Simulation summary

clean (0001) facet of Ru, reaction Ru(tmm)(CO)3 → Ru(tmm)(CO)2* + CO* (Ru(tmm)(CO)3 = tricarbonyl(trimethylenemethane)ruthenium) at a full inhibitor layer of HCOOH (bound by HCOOH → CHO2* + ½ H2; 7.6 per nm²), less one molecule per cell,, 1.57 nm² cell, gas at 10 Pa
functional: transition-state theory on optB88-vdW//r2SCAN+rVV10
remark: not checked against measurements; from a constrained structure, not a true saddle; the inhibitors move aside, over an unknown barrier; the top may be a constrained point on the way into the layer; with estimated vibrations
Arrhenius activation energy referenced to the adsorbed state at 250 °C: 0.83 eV
log10 of the rate constant from the adsorbed state in s⁻¹ at 250 °C: 4.7
log10 of the backward rate constant (s⁻¹) at 250 °C: 9.0
log10 of the site-normalised forward rate (s⁻¹) at 250 °C, reverse step neglected: -1.6

amorphous Si3N4 with 4.3 NH2 and 4.3 NH per nm², reaction NH2* + Si(OH)(OtBu)3 → C12H27O4Si* + NH3 (Si(OH)(OtBu)3 = tris(tert-butoxy)(hydroxy)silane), 1.16 nm² cell, gas at 10 Pa
functional: transition-state theory on r2SCAN+rVV10
remark: this method missed its lab check on sticking probabilities; a lower path may exist; crowded by its periodic images; its edge-sharing tetrahedra may be unusually reactive; one patch of a glass that a learned potential made; the slab has a lower form; with estimated vibrations
Arrhenius activation energy referenced to the adsorbed state at 250 °C: 1.20 eV
log10 A (s⁻¹), reaction from the adsorbed state, 250 °C: 11.1
log10 of the rate constant from the adsorbed state in s⁻¹ at 250 °C: -0.5
log10 of the backward rate constant (s⁻¹) at 250 °C: 0.6
decadic logarithm of the reaction probability per incident molecule at 250 °C: -7.1

amorphous SiO<sub>2</sub> surface with an OH density of 4.1 nm⁻², reaction O-H* + Ru(PhEt)(Et-chd) → O-Ru(PhEt)(Et-chd·H)* (Ru(PhEt)(Et-chd) = (1-ethyl-1,4-cyclohexadiene)(ethylbenzene)ruthenium) at a full inhibitor layer of (dimethylamino)trimethylsilane (bound by SiMe3(NMe2) + H* → SiC3H9* + C2H7N; 2.8 per nm²), less one molecule per cell,, 1.45 nm² cell, gas at 10 Pa
functional: transition-state theory on ωB97M-V//r2SCAN+rVV10
remark: not checked against measurements; an unconfirmed saddle; one patch of a glass that a learned potential made; the slab has a lower form; with estimated vibrations
Arrhenius activation energy referenced to the adsorbed state at 250 °C: 1.01 eV
log10 of the rate constant from the adsorbed state in s⁻¹ at 250 °C: 3.3
log10 of the backward rate constant (s⁻¹) at 250 °C: 11.2
log10 of the site-normalised forward rate (s⁻¹) at 250 °C, reverse step neglected: -3.4

clean (111) facet of Cu, reaction BuCHCH2 → C6H11* + H* (by C-H scission; BuCHCH2 = 1-hexene), 0.88 nm² cell, gas at 10 Pa
functional: transition-state theory on rev-vdW-DF2//r2SCAN+rVV10
remark: this method missed its lab check on sticking probabilities
Arrhenius activation energy referenced to the adsorbed state at 250 °C: 0.82 eV
log10 of the rate constant from the adsorbed state in s⁻¹ at 250 °C: 4.8
log10 of the backward rate constant (s⁻¹) at 250 °C: 7.8
decadic logarithm of the reaction probability per incident molecule at 250 °C: -6.9

amorphous Al<sub>2</sub>O<sub>3</sub> surface with an OH density of 7.2 nm⁻², reaction [C5H7O2]* + Mo(MeCp)(CO)2(NO) → [C5H7O2]Mo(MeCp)(CO)(NO)* + CO (Mo(MeCp)(CO)2(NO) = dicarbonyl(methylcyclopentadienyl)(nitrosyl)molybdenum) at a full inhibitor layer of acetylacetone (enol) (bound by Hacac + OH* → C5H7O2* + H2O; 3.6 per nm²), 1.11 nm² cell, gas at 10 Pa
functional: transition-state theory on rev-vdW-DF2//r2SCAN+rVV10
remark: not checked against measurements; an unconfirmed saddle; one patch of a glass that a learned potential made; the slab has a lower form; with estimated vibrations
Arrhenius activation energy referenced to the adsorbed state at 250 °C: 1.64 eV
log10 of the rate constant from the adsorbed state in s⁻¹ at 250 °C: -4.5
log10 of the backward rate constant (s⁻¹) at 250 °C: 8.8
decadic logarithm of the reaction probability per incident molecule at 250 °C: -18.2

amorphous HfO<sub>2</sub> surface with an OH density of 6.7 nm⁻², reaction [C2H5O]* + HfCl4 → Cl* + [C2H5O]HfCl3 at a full inhibitor layer of ethanol (bound by EtOH + OH* → C2H5O* + H2O; 5.9 per nm²), less one molecule per cell,, 1.19 nm² cell, gas at 10 Pa
functional: transition-state theory on ωB97M-V//r2SCAN+rVV10
remark: not checked against measurements; from a constrained structure, not a true saddle; one patch of a glass that a learned potential made; the top may be a constrained point on the way into the layer; with estimated vibrations
Arrhenius activation energy referenced to the adsorbed state at 250 °C: 0.12 eV
log10 of the rate constant from the adsorbed state in s⁻¹ at 250 °C: 10.9
decadic logarithm of the reaction probability per incident molecule at 250 °C: -0.4

TiN (100), bare, reaction Si(nBu)(OH)3 → C4H11O3Si* + H* (by O-H scission, with the H going to the surface's N; Si(nBu)(OH)3 = butyltrihydroxysilane), 1.16 nm² cell, gas at 10 Pa
functional: transition-state theory on optB88-vdW//r2SCAN+rVV10
remark: r2SCAN+rVV10 missed its lab check on sticking probabilities
Arrhenius activation energy referenced to the adsorbed state at 250 °C: 0.34 eV
log10 of the rate constant from the adsorbed state in s⁻¹ at 250 °C: 11.0
log10 of the backward rate constant (s⁻¹) at 250 °C: 8.7
log10 of the site-normalised forward rate (s⁻¹) at 250 °C, reverse step neglected: 4.3

clean (110) facet of W, reaction [C4H3N]H* + Hf(NMe2)4 → [C4H3N]Hf(NMe2)3* + HNMe2 (Hf(NMe2)4 = tetrakis(dimethylamido)hafnium) at a full inhibitor layer of pyrrole (bound by pyrrole → C4H4N* + ½ H2; 4.7 per nm²), 1.48 nm² cell, gas at 10 Pa
functional: transition-state theory on rev-vdW-DF2//r2SCAN+rVV10
remark: not checked against measurements; an unconfirmed saddle; with estimated vibrations
Arrhenius activation energy referenced to the adsorbed state at 250 °C: 1.09 eV
log10 of the rate constant from the adsorbed state in s⁻¹ at 250 °C: -2.0
log10 of the backward rate constant (s⁻¹) at 250 °C: 7.5
decadic logarithm of the reaction probability per incident molecule at 250 °C: -13.4